With HSE06, we obtain for the point defect Al_Te in chalcopyrite silver aluminium telluride a donor level (+/0) above Ev of 0.60 eV, a donor level (+/0) below Ec of 1.52 eV, an acceptor level (0/-) above Ev of 0.94 eV and an acceptor level (0/-) below Ec of 1.17 eV.
Calculations on Ga vacancy in GaAl7N8 in Cm with HSE06 yield an emission linewidth at 300 K for electron capture by the -2 charge state of 0.58 eV.
With HSE06, we obtain for the point defect V_S in LaInS3 in Pnma (4c (0.35, 0.25, 0.51)) (remark: further charges may be stable) a transition level (2+/0) above Ev of 1.47 eV and a transition level (2+/0) below Ec of 0.32 eV.
With r2SCAN, we obtain for Sr on Zr's site in monoclinic ZrO2 in P21/c (remark: the host may rearrange around Sr_Zr(0)) a transition level (0/2-) above Ev of 0.52 eV.
With r2SCAN, we obtain for the (100) surface plane of Ba2Pd2Ga3 in C2/m (Ga-terminated, with Ba beneath) a surface energy of 0.7 J m-2.
Calculations on the (110) surface of Ni2SiO4 in Fd-3m (ending in half a plane of NiO2 over NiSiO2, from the bulk band edges) with r2SCAN+U yield a CBM depth below vacuum of 3.8 eV.
Calculations on the (001) surface plane of C4H20MnN4O18V6 in P-1 (terminated by O (out of V2OH), with V, half a layer of O, O, OH, OH2, CH, V2H (out of V2OH) and CNH beneath, from the bulk band edges) with r2SCAN+U+rVV10 yield an ionization potential (IP) of 7.9 eV.
Calculations on N on O's site in CaZr2TeO8 in Cmmm (site 4j at 0 0.28 0.5) with r2SCAN with HSE06 band edges yield a donor level (+/0) above Ev of 1.04 eV, a donor level (+/0) below Ec of 2.89 eV, an acceptor level (0/-) above Ev of 2.37 eV and an acceptor level (0/-) below Ec of 1.57 eV.
With r2SCAN, we obtain for the (0001) surface plane of AlB2-type yttrium diboride in P6/mmm (terminated by half a layer of Y, with 2 B beneath) a surface energy of 2.8 J m-2.
Calculations on the (100) surface plane of Heusler ScPd2Al (terminated by 2 Pd, with ScAl beneath) with r2SCAN yield a workfunction of 4.7 eV.
Calculations on the (041) surface plane of TaPtTe5 in Cmcm (Te-terminated, with Te, PtTe (out of PtTe2), Ta, Te, Te and Te beneath and, on the other side, Te-terminated, with Te (out of PtTe2), Ta, Te and Te beneath) with r2SCAN+rVV10 yield a mean specific surface energy of 0.31 J m-2 and a directionally averaged mean tensile surface stress f of 0.2 N/m.
Calculations on the point defect Al_Mg in magnesium metaphosphate in C2/c (4c site (0.25, 0.25, 0), most favorable growth conditions for this defect) with r2SCAN with HSE06 band edges (remark: further charges may be stable) yield a charge-state +1 formation energy (EF at the VB maximum) of -3.15 eV.
Calculations on the point defect V_O⁰ in strontium zinc oxide in Pnma (4c site (0.26, 0.25, 0.46), under O-rich conditions) with r2SCAN yield a formation energy of the unrelaxed defect of 5.07 eV and a Δμ_tot of 0.0 μB.
Calculations on the (11-20) surface plane of ErMgPd in P-62m (Mg-terminated, with 2 Er beneath and, on the other side, terminated by 2 Mg, with 3 Pd beneath) with r2SCAN yield a mean specific surface energy of 1.10 J m-2 and a directionally averaged mean tensile surface stress f of 1.3 N/m.
Calculations on the point defect Mg_Hf in ferroelectric orthorhombic hafnia with r2SCAN (remark: the host may rearrange around Mg_Hf(0)) yield a transition level (0/2-) above Ev of 0.28 eV.
Calculations on the random-alloy phase of Cr0.75Sb1.25S3 in P1 with r2SCAN+rVV10 (remark: The cell didn't keep the structure that is given, since its atoms moved up to 1.1 Å from their sites, so its values are those of a distorted form) yield a volume of 22 Å3/atom.
Calculations on the point defect F_Te in potassium telluride in Fm-3m (optimal growth conditions for forming the defect) with r2SCAN+rVV10 with HSE06 band edges yield a charge-state +1 formation energy (EF at the VB maximum) of -0.63 eV, a charge-state 0 formation energy (EF at the VB maximum) of 1.44 eV and a charge-state -1 formation energy (EF at the VB maximum) of 4.45 eV.
Calculations on the (001) surface plane of Cs2GaH3P4O14 in P21/c (O-terminated, with H beneath) with r2SCAN yield an outward displacement of the outermost O atoms relative to the slab centre of -0.86 Å.
With HSE06, we obtain for germanium monosulfide in Pnma a calculated single-layer band gap of 2.42 eV.
With r2SCAN, we obtain for Br interstitial migration in tungsten disulphide in P63/mmc (bulk 2H, 1- charge state) (remark: r2SCAN's barrier changed by -0.40 eV from the smaller supercell to the larger, so it may not be converged in the cell's size) a migration barrier within the (0 0 1) plane of 1.24 eV.
Calculations on the (01-12) surface plane of CaBi2PdO6 in R3 (O-terminated, with O and 2 Bi beneath, from the bulk band edges) with HSE06 yield a CBM depth below vacuum of 3.1 eV.
Calculations on the (001) surface plane of Rb4Mg3H10 in Cmce (terminated by half a layer of H, with Mg beneath, from the bulk band edges) with r2SCAN yield an ionization potential (IP) of 5.1 eV.
With r2SCAN+U, we obtain for the (100) surface plane of SrCo4O8 in C2/m (terminated by 2 O, with SrCo2 beneath, from the bulk band edges) an ionization potential (IP) of 5.8 eV.
Calculations on BaCoGe in Cmme with r2SCAN+rVV10 yield a calculated single-layer band gap of 0.00 eV.
With r2SCAN, we obtain for the random-alloy phase of Ta2Ni0.25Si0.75 in I4/mcm an enthalpy of formation of -0.6 eV atom⁻¹.
Calculations on N on O's site in yavapaiite-type BaGe(PO4)2 in C2/m (site 8j at 0.02 0.25 0.32, in the growth that favours it most) with r2SCAN with HSE06 band edges (remark: further charges may be stable) yield a defect formation energy E^f for a mid-gap Fermi level of 2.16 eV.
With r2SCAN, we obtain for the (110) surface plane of cubic thulium(III) oxide (Tm-terminated, with 3 O beneath, from the bulk band edges) (remark: 4f levels left out) a CBM depth below vacuum of 0.7 eV.
With r2SCAN+rVV10, we obtain for the (110) surface plane of Cd4Te3Se in P-43m (Cd-terminated, with 2 Te beneath, from the bulk band edges) an ionization potential (IP) of 5.6 eV.
Calculations on vacancy-mediated Mg self-diffusion in MgGa2SnN4 in I-42m (ion charge: 2, path: the easiest that leads in all three directions) with r2SCAN on a learned potential's paths yield a migration barrier Em for 3D percolation of 7.66 eV.
With r2SCAN+rVV10 with HSE06 band edges, we obtain for the point defect Zn_Se in Y2ZnSe4 spinel a double donor level (2+/+) above Ev of 1.00 eV, a double donor level (2+/+) below Ec of 0.06 eV, a donor level (+/0) above Ev of 1.04 eV and a donor level (+/0) below Ec of 0.01 eV.
Calculations on the point defect V_In in Ba8In8O19 in Cm (Wyckoff position 2a (0.75, 0, 0.33)) with r2SCAN with HSE06 band edges (remark: further charges may be stable) yield an emission linewidth at 300 K for electron capture by the 0 charge state of 0.53 eV.
With r2SCAN with HSE06 band edges, we obtain for the point defect V_Sr in Sr6TiO8 in Fm-3m (optimal growth conditions for forming the defect) a defect formation energy E^f for a mid-gap Fermi level of 0.34 eV.